Calculated properties

Within r²SCAN, SnInPd4La2 (space group No. 164) is found to have a PDOS(EF) of lanthanum 5d orbitals per eV per atom of La of 0.61, a PDOS(EF) of lanthanum 4f orbitals per eV per atom of La of 0.068, a PDOS(EF) of palladium 4d orbitals per eV per atom of Pd of 0.22, a PDOS(EF) of indium 5s orbitals per eV per atom of In of 0.045, a PDOS(EF) of indium 5p orbitals per eV per atom of In of 0.64 and a PDOS(EF) of tin 5s orbitals per eV per atom of Sn of 0.026.

Within r²SCAN, AuLuPbS3 (space group No. 63) is found to have a Bader partial charge averaged over Pb sites of 1.10 e, a Bader partial charge averaged over Lu sites of 2.02 e, a Bader partial charge averaged over Au sites of 0.02 e and a Bader partial charge averaged over S sites of -1.05 e.

Rh3Ca2Si5 (space group No. 15) was studied in r²SCAN, where its ε2 at 0.5 eV excluding the intraband (Drude) term equals 70, its ε2 at 0.75 eV excluding the intraband (Drude) term equals 46, its ε2 at 1 eV excluding the intraband (Drude) term equals 35, its ε2 at 1.25 eV excluding the intraband (Drude) term equals 27, its ε2 at 1.5 eV excluding the intraband (Drude) term equals 21 and its ε2 at 2 eV excluding the intraband (Drude) term equals 15.

C18H10F2N2O4 (space group No. 2) was studied in HSE06, where its calculated band-gap energy equals 2.15 eV.

PaTh3Ce2P6 (space group No. 12) was studied in r²SCAN, where its volume per atom equals 24.9 Å3/atom.

Within r2SCAN+U+rVV10, WLiCl6 (space group No. 1) is found to have an E above hull of 0.0 meV per atom and a density of 3.58 g/cm^3.

Within r²SCAN, Pt4Rh4W (space group No. 1) is found to have an avg. Im ε_inter for λ from 800 to 2500 nm of 99.

ZnAg2Ba2O2Se2 (space group No. 139) was studied in r2SCAN shifted to the HSE06 gap, where its long-wavelength refractive index equals 2.50, its electronic dielectric constant equals 6.25, its real refractive index (589 nm) equals 2.66, its optical anisotropy Δn in the long-wavelength limit equals 0.119, its Δn(589 nm) equals 0.304 and its photon energy hν at the 1 per micron onset of direct absorption equals 1.49 eV.